Bi$_{5}$SbWO$_{12}$ [#1], (010) biaxial strain, ε = +3%; DFT (PBEsol) (remark: without LO-TO splitting); ω$_{max}$(Γ): 804 cm⁻¹
InB3P4 [R3m], at 10 GPa; DFT (PBEsol) (remark: without LO-TO splitting); ω$_{max}$(Γ): 862 cm⁻¹
Zr$_{2}$AuAl$_{3}$ [#166]; DFT (PBEsol) (remark: without LO-TO splitting); ω$_{max}$(Γ): 470 cm⁻¹
BaSrScNbO$_{6}$ [#8], (001) biaxial strain, ε = +0.5%; DFT (r2SCAN) (remark: without LO-TO splitting); ω$_{max}$(Γ): 804 cm⁻¹
Cr3Si [Pm-3n], -2.4% biaxial strain in the (001) plane; DFT (PBEsol) (remark: without LO-TO splitting); ω$_{max}$(Γ): 469 cm⁻¹
AsCl$_{2}$Br [#1]; HSE06+D3(BJ) (remark: without LO-TO splitting); ω$_{max}$(Γ): 373 cm⁻¹
digallium pentatelluride [#87]; HSE12 (remark: without LO-TO splitting); ω$_{max}$(Γ): 240 cm⁻¹
tin nitride [#166]; PET-OMAD-S (machine-learned potential) (remark: without LO-TO splitting); ω$_{max}$(Γ): 645 cm⁻¹
Pb$_{2}$Cd$_{2}$S$_{3}$Te [#8], +0.8% uniaxial strain parallel to [010]; DFT (PBEsol) (remark: doubtful: this method may have relaxed the cell to another structure than the given one; without LO-TO splitting); ω$_{max}$(Γ): 228 cm⁻¹
chalcopyrite zinc tin arsenide, uniaxially strained by -2.4% along [001], zero transverse strain; vdW-DF2 (remark: doubtful: differences from other cells or methods may come from unequal k-meshes, smearings or other settings; without LO-TO splitting); ω$_{max}$(Γ): 206 cm⁻¹
NaLiMgSe$_{2}$ [#119]; DFT (PBEsol) (remark: doubtful; without LO-TO splitting); ω$_{max}$(Γ): 396 cm⁻¹
CoPdZn$_{2}$N [#123]; DFT (r2SCAN) (remark: without LO-TO splitting); ω$_{max}$(Γ): 786 cm⁻¹